First-principles data

An inhibitor layer of CF3C2H4SH (bound by CF3C2H4SH + OH* → C3H4SF3* + H2O) on amorphous HfO2 with 6.7 OH/nm² (1.19 nm² supercell) was studied in HSE06-D3(BJ)//r²SCAN+rVV10 (remark: r2SCAN+rVV10 missed its lab check on layers' densities and losses; one patch of a glass that a learned potential made), where its maximum coverage before sites run out or added molecules gain over 0.5 eV less than the first equals 3.3 molecules per nm².